DFT results

formula  system  theory  remark  log10 of the forward rate coefficient in s⁻¹ at 200 °C  log10 of the forward rate coefficient in s⁻¹ at 300 °C  log10 of the forward rate coefficient in s⁻¹ at 400 °C  lg(k_rev/s⁻¹) at 300 °C, site-normalised, unit coverages
dissociation of adsorbed cyclo[C(CH₂CH₃)(O)CHCHCHCH] into adsorbed EtCp and adsorbed O on the Ru(0001) surface  -  harmonic transition-state theory on RPBE//rev-vdW-DF2  -  11.1  11.5  11.7  -0.1
reaction MoF* → Mo* + F* on Mo(110) precovered with 10.7 F per nm²  A = 1.12 nm²  harmonic transition-state theory on r2SCAN+rVV10//rev-vdW-DF2  the same calculation in rev-vdW-DF2 missed its lab check on clean surfaces' barriers; the layer rearranges into a higher form than its reference, and a lower one may exist; the layer has a lower arrangement that the search missed; the saddle has no imaginary mode on a rigid slab  7.6  8.4  8.9  11.2